Q: What does r2SCAN+rVV10 on r2SCAN geometries give for one extra Rb atom in 7% F fluorosilicate glass (SiOF) (charge q = +1, average of all cells) (remark: not checked against measurements; the glass is a bond-switching model)?
A: The E_m for migration 10 Å away from the lowest-energy site is 1.23 eV.

Q: What does PBEsol on r2SCAN geometries give for an extra La atom in amorphous Si2N2O (charge +1, mean over cells) (remark: not checked against measurements; a learned potential made the glass; the guest binds to a flaw of the glass in some cells; a lower path may be missing)?
A: The E_m for migration 10 Å away from the lowest-energy site is 5.85 eV.